At the optB88-vdW//rev-vdW-DF2 level, the splitting of surface-bound SiCl₂F into surface-bound SiClF and one chlorine adatom on the molybdenum/silicon-terminated (110) face of tetragonal MoSi₂ (remark: the same calculation in rev-vdW-DF2 missed its lab check) shows an activation barrier from the adsorbed reactant of 0.02 eV. At the HSE level, a pair made of a C-site vacancy and vanadium incorporated on the Si sublattice in 4H-SiC (P6₃mc, no. 186) (4H polytype, charge -2, spin 1/2, on the hexagonal site of C and the quasi-cubic site of Si, about Cs symmetry, nucleus: Si with 4 C at 1.85 to 1.90 Å, 2.99 Å from the atom with the most spin, mean of 2 alike) (remark: the isotropic part lacks core polarization) shows a principal ²⁹Si hyperfine value (smallest in size) of -20.1 MHz, a principal ²⁹Si hyperfine value (middle in size) of -20.6 MHz and a principal ²⁹Si hyperfine value (largest in size) of -23.1 MHz. According to ωB97X-D3(BJ), an intermediate of the gas-phase ligand exchange Ir(EtCp)(cod) + AlH3 → IrH(cod) + AlH2(EtCp) (singlet, with both the old and the new bonds; cod: 1,5-cyclooctadiene) has a Al-C distance (bond that the reaction forms) of 1.97 Å and a Al-C Mayer bond order (bond that the reaction forms) of 1.17. According to optB86b-vdW, a 6-layer stack of BN in Ab Bc Ab Ca Bc Ca stacking (stacking listed bottom to top, anions in uppercase) (remark: not checked against measurements) has a valence band maximum relative to the vacuum above of -5.916 eV and a conduction band minimum relative to the vacuum above of -1.882 eV.